Computed values

When CaScNi₄ (space group F4̄3m, cubic) is calculated with r2SCAN, the density is 6.26 g/cm³, the energy above competing phases is 41 meV/atom, the cohesive energy is 4.38 eV/atom and the states at Fermi level is 1.01 per eV per atom. We ran r2SCAN on LiMn₂O₃ (space group Cmc2₁, orthorhombic) and found that its density is 3.96 g/cm³ and its cohesive energy is 4.71 eV/atom. We ran r²SCAN+rVV10 on Ra₂BiCuSe₄ (space group Cmc2₁, orthorhombic) and found that its density is 7.07 g/cm³, its energy above competing phases is 24 meV/atom and its cohesive energy is 3.89 eV/atom. When V3Fe (space group Pm-3n) is calculated with r2SCAN, the density is 6.96 g/cm³, the energy above competing phases is 13 meV/atom, the cohesive energy is 4.74 eV/atom and the states at Fermi level is 0.89 per eV per atom. When ScFeH₄ (space group P4/mmm, tetragonal) is calculated with r2SCAN, the density is 3.92 g/cm³, the energy above competing phases is 96 meV/atom, the cohesive energy is 3.31 eV/atom and the states at Fermi level is 0.04 per eV per atom. When TiCoRhSn (space group F4̄3m, cubic) is calculated with r2SCAN, the density is 9.08 g/cm³, the cohesive energy is 5.10 eV/atom and the states at Fermi level is 0.177 per eV per atom. We ran r²SCAN+rVV10 on FeSc₄I₄ (space group Ibam, orthorhombic) and found that its density is 4.33 g/cm³, its energy above competing phases is -38 meV/atom and its cohesive energy is 4.03 eV/atom. When BaIn4Te3 (space group I4/mcm) is calculated with r²SCAN+rVV10, the density is 6.15 g/cm³, the energy above competing phases is 128 meV/atom, the cohesive energy is 3.16 eV/atom and the states at Fermi level is 0.04 per eV per atom. When Zr₆PbBi (space group C2, monoclinic) is calculated with r2SCAN, the density is 8.28 g/cm³, the energy above competing phases is 15 meV/atom, the cohesive energy is 5.18 eV/atom and the states at Fermi level is 0.72 per eV per atom. When Sr₂CrRuO₆ (space group Fm3̄m, cubic) is calculated with r²SCAN+rVV10, the density is 6.07 g/cm³, the energy above competing phases is -59 meV/atom and the cohesive energy is 5.63 eV/atom. As measured, Mn5O8 (C2/m) has a density of 4.85 g/cm³ (monoclinic, 293 K). When Mn5O8 (space group C2/m) is calculated with r2SCAN, the density is 5.00 g/cm³ and the cohesive energy is 5.06 eV/atom. We ran r2SCAN on Ra₂LaBiO₆ (space group P4/mnc, tetragonal) and found that its density is 8.43 g/cm³, its energy above competing phases is -96 meV/atom and its cohesive energy is 5.16 eV/atom. When ordered MgSe₀.₅S₀.₅ (space group R3̄m, rhombohedral) is calculated with r2SCAN, the density is 3.48 g/cm³, the energy above competing phases is 19 meV/atom and the cohesive energy is 3.78 eV/atom. As measured, B2O3 (amorphous, vitreous) has a density of 1.8766 g/cm³ (273 K). As measured, B2O3 (phase not stated) has a cohesive energy of 754.43 kcal/mol, or 6.5431 eV per atom (single crystal, atomization enthalpy at 298.15 K). When B2O3 (space group C2) is calculated with r2SCAN, the density is 0.98 g/cm³, the energy above competing phases is 38 meV/atom and the cohesive energy is 6.69 eV/atom. When NaCuO₂ (space group R3̄m, rhombohedral) is calculated with r2SCAN, the density is 4.91 g/cm³, the energy above competing phases is 42 meV/atom and the cohesive energy is 3.78 eV/atom. When EuZnSn (space group P63/mmc) is calculated with r2SCAN, the density is 7.11 g/cm³, the energy above competing phases is 7 meV/atom, the cohesive energy is 2.92 eV/atom and the states at Fermi level is 0.37 per eV per atom.